We ran r2SCAN+rVV10 on orthorhombic Ag₂HgSI₂ (Cmc2₁) and found that its average electron effective mass is 0.28 m₀.